We ran r2SCAN on La2Pt2O7 (Fd-3m) and found that its energy separation between the two highest valence bands is 0.00 eV.

When C10H8N2O4S (P-1) is calculated with r2SCAN+rVV10, the energy separation between the two highest valence bands is 0.26 eV.

When Sr2SnF8 (C2/m) is calculated with r2SCAN, the energy separation between the two highest valence bands is 0.04 eV.

We ran r2SCAN+rVV10 on BaSnTe3 (C2/m) and found that its energy separation between the two highest valence bands is 0.14 eV.